First-principles data

Calculations on HfV$_{4}$Mo in F$\bar{4}$3m, cubic with r²SCAN (remark: metallic, and in good metals electrons carry most of the heat) yield a bulk-to-shear modulus ratio of 7.38, a longitudinal wave speed c$_{L}$ of 5.01 km s⁻¹, a transverse elastic wave velocity v$_{t}$ of 1.70 km s⁻¹, a mean sound velocity v$_{m}$ of 1.93 km s⁻¹, a Debye temperature θ$_{D}$ of 233 K and a minimum lattice thermal conductivity κ$_{min}$ of 0.77 W m⁻¹ K⁻¹.
With r²SCAN+rVV10, we obtain for C2H3O7PU in P2_1/c an average atomic basin volume of uranium from Bader analysis of 14.7 Å3, an average atomic basin volume of hydrogen from Bader analysis of 4.3 Å3, an average atomic basin volume of carbon from Bader analysis of 7.7 Å3, an average atomic basin volume of phosphorus from Bader analysis of 3.4 Å3 and an average atomic basin volume of oxygen from Bader analysis of 15.9 Å3.